Calculated properties

When an H atom (neighbours Zn at 1.71 Å (which has 3 O), Zn at 1.73 Å (4 O); nearest O at 2.89 and 2.97 Å) at an O vacancy holding one H (charge 0; as H on metal; the missing O was bonded to 2 In and 2 Zn; nearest metals Zn at 1.8 Å, Zn at 2.0 Å, Ga at 3.3 Å, In at 3.3 Å and In at 3.4 Å) in amorphous InGaZnO4 of low density (5.24 g/cm³) is calculated with HSE06 on r2SCAN geometries (remark: not checked against measurements; a learned potential made the glass; it may ionize in a larger cell; this form is never the stable one in HSE06), the isotropic hyperfine constant A_iso of ¹H is 11.4 MHz, the ¹H HFCC (smallest-magnitude principal component) is 10.0 MHz, the ¹H hyperfine interaction along the principal axis of second-strongest coupling is 10.5 MHz and the largest-magnitude principal value of the ¹H hyperfine tensor is 13.7 MHz.